LAK on r2SCAN geometries gives InN (P63mc) with O on 2.78% of the N sites (8.9×10²⁰ cm⁻³) (periodic array of neutral dopants, at the undoped r2SCAN lattice, no spin-orbit coupling) (remark: not checked against measurements) a rigid-band E_F − E_CBM of the pure host at equal electron concentration of 1.516 eV and a Fermi-level DOS of the undoped crystal in the rigid-band approximation (RBA) at the same electron density n of 1.6e+21 per eV per cm³.

HSE06 on r2SCAN geometries gives Mo-doped MgZnO₂ (Pmc2₁), 6.25% Mo_Mg, 1.3×10²¹ cm⁻³ (ordered alloy, periodic array of neutral dopants, at the undoped r2SCAN lattice, site symmetry 1, no spin-orbit coupling) (remark: not checked against measurements; another form is close in energy, and other methods may prefer it) a penetration of the Fermi level into the conduction band of the impurity-free host with as many electrons in a uniform positive background of 1.144 eV.

LAK on r2SCAN geometries predicts that aluminum-doped Zn₂SnO₄ (P₄₁₂₂) with Al substituting on 3.12% of Zn sites (7.7×10²⁰ cm⁻³) (periodic array of neutral dopants, site beside 6 O, at the undoped r2SCAN lattice, no spin-orbit coupling) (remark: not checked against measurements) has a penetration of the Fermi level into the conduction band of the impurity-free host with as many electrons in a uniform positive background of 0.947 eV.

TASK on r2SCAN+rVV10 geometries gives 2H-WSe₂:Cl (P63/mmc, [Cl] = 6.7×10²⁰ cm⁻³, 2.08% of Se sites) (bulk layered crystal, periodic array of neutral dopants, at the undoped r2SCAN+rVV10 lattice, no spin-orbit coupling) (remark: not checked against measurements) a rigid-band E_F − E_CBM of the pure host at equal electron concentration of 0.131 eV and a Fermi-level DOS of the undoped crystal in the rigid-band approximation (RBA) at the same electron density n of 1.1e+22 per eV per cm³.

r2SCAN predicts that crystalline InGaZnO₄ (R3m) containing 7.7×10²⁰ cm⁻³ of substitutional Tl on 6.25% of the Zn positions (crystal with Ga and Zn in separate layers, periodic array of neutral dopants, at the undoped r2SCAN lattice, no spin-orbit coupling) (remark: not checked against measurements) has a rigid-band E_F − E_CBM of the pure host at equal electron concentration of 1.000 eV and a Fermi-level DOS of the undoped crystal in the rigid-band approximation (RBA) at the same electron density n of 1.5e+21 per eV per cm³.

LAK on r2SCAN geometries predicts that CdTe:Cl (F-43m, N_Cl = 9.0×10²⁰ cm⁻³, 6.25% of Te sites) (periodic array of neutral dopants, at the undoped r2SCAN+rVV10 lattice, no spin-orbit coupling) (remark: not checked against measurements; the sampled k-points may miss some valleys) has a penetration of the Fermi level into the conduction band of the impurity-free host with as many electrons in a uniform positive background of 1.094 eV.

r2SCAN gives c-SrTiO₃:Y (Pm-3m) with Y_Sr on 12.5% of Sr sites, 2.1×10²¹ cm⁻³ (periodic array of neutral dopants, at the undoped r2SCAN lattice, no spin-orbit coupling) (remark: not checked against measurements; forms that distort the whole host were lower) a rigid-band E_F − E_CBM of the pure host at equal electron concentration of 0.220 eV and a Fermi-level DOS of the undoped crystal in the rigid-band approximation (RBA) at the same electron density n of 1.6e+22 per eV per cm³.

r2SCAN gives AlP:Te (F-43m, N_Te = 3.8×10²⁰ cm⁻³, 1.56% of P sites) (periodic array of neutral dopants, at the undoped r2SCAN lattice, no spin-orbit coupling) (remark: not checked against measurements) a rigid-band E_F − E_CBM of the pure host at equal electron concentration of 0.234 eV and a Fermi-level DOS of the undoped crystal in the rigid-band approximation (RBA) at the same electron density n of 2.7e+21 per eV per cm³.

TASK on r2SCAN geometries gives Zn2SnO4 (P4122) with Mo on 12.5% of the Zn sites (3.1×10²¹ cm⁻³) (periodic array of neutral dopants, site beside 6 O, at the undoped r2SCAN lattice, no spin-orbit coupling) (remark: not checked against measurements) a penetration of the Fermi level into the conduction band of the impurity-free host with as many electrons in a uniform positive background of 1.843 eV.

HSE06 on r2SCAN geometries gives Te-substituted BAs (F-43m, As-site dopant fraction 6.25%, dopant concentration 2.3×10²¹ cm⁻³) (periodic array of neutral dopants, at the undoped r2SCAN lattice, no spin-orbit coupling) (remark: not checked against measurements) a penetration of the Fermi level into the conduction band of the impurity-free host with as many electrons in a uniform positive background of 0.459 eV.

LAK on r2SCAN geometries predicts that anatase TiO₂ (I41/amd) containing 9.1×10²⁰ cm⁻³ substitutional H on O sites (1.56% site fraction) (periodic array of neutral dopants, at the undoped r2SCAN lattice, no spin-orbit coupling) (remark: not checked against measurements) has a penetration of the Fermi level into the conduction band of the impurity-free host with as many electrons in a uniform positive background of 0.308 eV.

r2SCAN gives InSb:Te (F-43m, N_Te = 2.3×10²⁰ cm⁻³, 1.56% of Sb sites) (periodic array of neutral dopants, at the undoped r2SCAN+rVV10 lattice, no spin-orbit coupling) (remark: not checked against measurements; the sampled k-points may miss some valleys) a penetration of the Fermi level into the conduction band of the impurity-free host with as many electrons in a uniform positive background of 0.841 eV.

r2SCAN gives Te-substituted BP (F-43m, P-site dopant fraction 3.12%, dopant concentration 1.3×10²¹ cm⁻³) (periodic array of neutral dopants, at the undoped r2SCAN lattice, no spin-orbit coupling) (remark: not checked against measurements) a penetration of the Fermi level into the conduction band of the impurity-free host with as many electrons in a uniform positive background of 0.305 eV.

TASK on r2SCAN geometries predicts that heavily tantalum-doped β-Ga₂O₃ (C2/m) with dopants occupying 4.17% of the gallium sites (1.6×10²¹ atoms/cm³) (periodic array of neutral dopants, site beside 6 O, at the undoped r2SCAN lattice, site symmetry m, no spin-orbit coupling) (remark: not checked against measurements; the band is ill-defined, so it's taken as rigid; dopant states pin the Fermi level, so the carrier count is an estimate) has a Fermi energy E_F above the conduction-band minimum (CBM) of 1.088 eV.

TASK on r2SCAN+rVV10 geometries gives Br-doped 2H-WSe₂ (P63/mmc, 6.25% of Se sites substituted, 2.0×10²¹ cm⁻³) (bulk layered crystal, periodic array of neutral dopants, at the undoped r2SCAN+rVV10 lattice, no spin-orbit coupling) (remark: not checked against measurements) a rigid-band E_F − E_CBM of the pure host at equal electron concentration of 0.233 eV and a Fermi-level DOS of the undoped crystal in the rigid-band approximation (RBA) at the same electron density n of 1.5e+22 per eV per cm³.

TASK on r2SCAN geometries gives ZnO:P (P6_3mc, N_P = 5.9×10²⁰ cm⁻³, substitutional on 1.39% of the Zn sublattice) (periodic array of neutral dopants, at the undoped r2SCAN lattice, site symmetry 3m, no spin-orbit coupling) (remark: not checked against measurements) a rigid-band E_F − E_CBM of the pure host at equal electron concentration of 1.400 eV and a Fermi-level DOS of the undoped crystal in the rigid-band approximation (RBA) at the same electron density n of 2.5e+21 per eV per cm³.